DFT results

B19 AuCd (Pmma), r2SCAN structure, axes b < a < c by HSE06 + Boltzmann transport with a constant mean free path (remark: the same calculation in r2SCAN missed its lab check; the mean Hall coefficient's sign depends on the scattering that is assumed) → ordinary weak-field Hall coefficient at 295 K (negative if electron-like) (field along a) 0.665 ×10⁻¹⁰ m³/C, ordinary weak-field Hall coefficient at 295 K (negative if electron-like) (field along b) 0.161 ×10⁻¹⁰ m³/C, ordinary weak-field Hall coefficient at 295 K (negative if electron-like) (field along c) 0.471 ×10⁻¹⁰ m³/C, ordinary weak-field Hall coefficient at 295 K (negative if electron-like) (averaged over directions) 0.432 ×10⁻¹⁰ m³/C
B2H6 adsorbed on bare Cu(111), coverage 1.14 per nm², intact by r2SCAN+rVV10 → shortest bond from adsorbate H to surface Cu 1.87 Å, largest change in B-H bond length on adsorption 0.033 Å
bare (0001) face of cobalt, reaction Hf(NMe2)4 → Hf(NMe2)3* + NMe2* (Hf(NMe2)4 = tetrakis(dimethylamido)hafnium) at a full inhibitor layer of 3-hexyne (bound by hexyne → C6H9* + ½ H2; 3.4 per nm²), less one molecule per cell,, 1.47 nm² supercell by rev-vdW-DF2//r2SCAN+rVV10 (remark: not checked against measurements; from a constrained structure, not a true saddle) → transition-state energy (relative to the separated reactants) 1.46 eV, activation barrier (from the adsorbed state) 2.17 eV
Ga$_{2}$O$_{3}$ with an amorphous structure, H atom (neighbours Ga at 1.53 Å (which has 3 O); nearest O at 2.62 and 2.64 Å) at interstitial H (charge -1; as H on metal; nearest metals Ga at 1.5 Å, Ga at 3.0 Å, Ga at 3.1 Å, Ga at 3.1 Å and Ga at 3.2 Å) by r2SCAN meta-GGA (remark: such values missed their lab check, which had only other elements; a learned potential made the glass; usually not the lowest form at this charge) → quadrupole coupling C_Q of ²H 0.083 MHz, field-gradient asymmetry η 0.05
bare C54 TiSi$_{2}$(001) surface, MoO2Cl2 adsorbed on a full inhibitor layer of trimethoxy(propyl)silane (bound by Si(nPr)(OMe)3 → SiC5H13O2* + CH3O*; 1.3 per nm²), 1.57 nm² supercell by r2SCAN+rVV10 (remark: the slab has a lower form) → shortest distance from the molecule's O to the surface's Si 1.75 Å, shortest distance from the molecule's O to the surface's Ti 1.84 Å, shortest distance from the molecule's Mo to the surface's Si 2.37 Å, height of the precursor's Mo above the undisturbed layer's top heavy atom -2.1 Å
a Ge dangling bond (backed by three Ge) near the interface of SiO2 on Ge(001), 0.7 Å into the Ge from interface 1, total charge 0, reaction: Ge• + H2 → Ge-H + H by r2SCAN meta-GGA (remark: one path at one site in one model; not checked against measurements) → energy of the initial state relative to the neutral dangling bond alone and H2 in the gas -0.05 eV, energy of the transition state relative to the neutral dangling bond alone and H2 in the gas 1.49 eV, energy of the final state relative to the neutral dangling bond alone and H2 in the gas 1.45 eV, reaction energy from separated reactants to separated products 1.54 eV
gas-phase reaction In(nPr)3 → InH(nPr)2 + propene by transition-state theory on ωB97M(2)//PBE0-D3(BJ) (remark: not checked against measurements) → log10 of the high-pressure rate constant in s⁻¹ (200 °C) -2.3, log10 of the high-pressure rate constant in s⁻¹ (300 °C) 0.5, log10 of the high-pressure rate constant in s⁻¹ (400 °C) 2.5
an O vacancy in amorphous In-Ga-Zn oxide (In:Ga:Zn = 2:1:3), mean over O sites bonded to 3 In by r2SCAN meta-GGA (remark: a learned potential made the glass; not checked against measurements) → energy relative to the average O site (charge +2) 0.20 eV